Calculated properties

adsorbate-free GaN(10-10), reaction InCH3(g) → InCH3* (adsorption of a growth species), 1.32 nm² supercell
functional: HSE06-D3(BJ)//r²SCAN+rVV10
remark: not checked against measurements
energy of the adsorbed system relative to the separated surface and adsorbate: -2.34 eV